crystal; system; theory; remark; molecular adsorption energy (negative if bound) [eV]
non-crystalline HfO2 with 6.7 surface OH groups per square nanometer; "tricarbonyl(trimethylenemethane)ruthenium adsorbed on a full inhibitor layer of bis(dimethylamino)dimethylsilane (bound by SiMe2(NMe2)2 + H* → SiC4H12N* + C2H7N; 1.7 per nm²), less one molecule per cell,, 1.19 nm² supercell"; ωB97M-V//r2SCAN+rVV10; "not checked against measurements; one patch of a glass that a learned potential made"; -0.97
amorphous Al2O3 with 7.2 OH per nm²; "bis(cyclopentadienyl)dihydridomolybdenum adsorbed on a full inhibitor layer of acetylacetone (enol) (bound by Hacac + OH* → C5H7O2* + H2O; 3.6 per nm²), 1.11 nm² cell"; rev-vdW-DF2//r2SCAN+rVV10; "not checked against measurements; one patch of a glass that a learned potential made; the slab has a lower form"; -0.57
amorphous Si3N4 with 4.3 NH2 and 4.3 NH per nm²; "WF6 adsorbed on a full inhibitor layer of acetylacetone (enol) (bound by Hacac + NH2* → C5H7O2* + NH3; 3.4 per nm²), less one molecule per cell,, 1.16 nm² cell"; optB88-vdW//r2SCAN+rVV10; "not checked against measurements; one patch of a glass that a learned potential made; the slab has a lower form"; -0.60
Cu (111), bare; "Si2Cl6 adsorbed on a full inhibitor layer of butanethiol (bound by BuSH → C4H9S* + ½ H2; 6.1 per nm²), 1.48 nm² supercell"; optB88-vdW//r2SCAN+rVV10; not checked against measurements; -0.56
methylated a-SiO2 slab modeling SiOCH, bearing 2.8 Si-CH3 groups and 1.4 OH groups per nm²; "dicarbonyl(cyclopentadienyl)(ethyl)ruthenium adsorbed on a full inhibitor layer of bis(dimethylamino)dimethylsilane (bound by SiMe2(NMe2)2 + H* → SiC4H12N* + C2H7N; 0.7 per nm²), 1.45 nm² supercell"; optB88-vdW//r2SCAN+rVV10; "not checked against measurements; one patch of a glass that a learned potential made; the slab may have a lower form"; -0.88
bare Ru(0001); "HfI4 adsorbed on a full inhibitor layer of ethanol (bound by EtOH → C2H5O* + ½ H2; 5.7 per nm²), 1.57 nm² cell"; optB88-vdW//r2SCAN+rVV10; "not checked against measurements; it binds more strongly between the inhibitors"; -0.71
bare W(110); "trimethylaluminium adsorbed on a full inhibitor layer of (dimethylamino)trimethylsilane (bound by SiMe3(NMe2) → SiC5H14N* + ½ H2; 2.0 per nm²), 1.48 nm² cell"; r2SCAN+rVV10; not checked against measurements; -0.53
Mo (110), bare; bis(2,4-dimethylpentadienyl)ruthenium adsorbed, 1.12 nm² supercell; optB88-vdW//r2SCAN+rVV10; "not checked against measurements; the adsorbed molecule has a nearly broken bond"; -3.86
AlN(0001), with NH2 on three in four of the top Al atoms and NH3 on the rest; Mo(C6H6)2 adsorbed, 1.00 nm² cell; optB88-vdW//r2SCAN+rVV10; "not checked against measurements; a structure isn't fully relaxed; the polar slab has an unscreened field"; -0.70
silicon (100) surface, 2×1 dimer reconstruction, with one hydrogen atom on each dimer atom; Si3H8 adsorbed, 1.18 nm² supercell; HSE06-D3(BJ)//r2SCAN+rVV10; not checked against measurements; -0.67
non-crystalline TiO2 with 4.1 surface OH groups per square nanometer; dichlorobis(cyclopentadienyl)hafnium adsorbed, 1.46 nm² supercell; rev-vdW-DF2//r2SCAN+rVV10; "not checked against measurements; one patch of a glass that a learned potential made"; -1.18
non-crystalline Ta2O5 with 4.7 surface OH groups per square nanometer; MoOF4 adsorbed, 1.27 nm² supercell; ωB97M-V//r2SCAN+rVV10; "not checked against measurements; includes a surface proton's move; one patch of a glass that a learned potential made; the slab has a lower form"; -1.68
a-Si2N2O with mixed termination (1.7 NH2 + 3.4 OH + 3.4 NH per nm²); SiH3Cl adsorbed, 1.18 nm² supercell; r2SCAN+rVV10; "not checked against measurements; one patch of a glass that a learned potential made; the slab has a lower form"; -0.45
clean (001) surface of C54-type TiSi2; "MoO2Cl2 adsorbed on a full inhibitor layer of pyridine (bound by pyridine → C5H4N* + H*; 3.8 per nm²), 1.57 nm² supercell"; rev-vdW-DF2//r2SCAN+rVV10; "not checked against measurements; it binds more strongly between the inhibitors; the adsorbed precursor is ionized, so this holds only at about one per cell; the slab has a lower form"; -1.08
Si0.5Ge0.5(100), with OH on each dimer's Si and H on its Ge, on alternate sides of the row; aniline adsorbed, 1.22 nm² supercell; optB88-vdW//r2SCAN+rVV10; "not checked against measurements; one random arrangement of the alloy"; -0.86
amorphous MoO3 with 4.1 OH per nm² (a model of molybdenum's native oxide); "HfCl4 adsorbed on a full inhibitor layer of (dimethylamino)trimethylsilane (bound by SiMe3(NMe2) + H* → SiC3H9* + C2H7N; 2.7 per nm²), 1.46 nm² cell"; ωB97M-V//r2SCAN+rVV10; "not checked against measurements; one patch of a glass that a learned potential made"; -1.10
clean (100)-oriented TiN surface; "bis(ethylcyclopentadienyl)ruthenium adsorbed on a full inhibitor layer of bis(dimethylamino)dimethylsilane (bound by SiMe2(NMe2)2 → SiC4H12N* + C2H6N*; 1.1 per nm²), 1.78 nm² supercell"; r2SCAN+rVV10; not checked against measurements; -0.78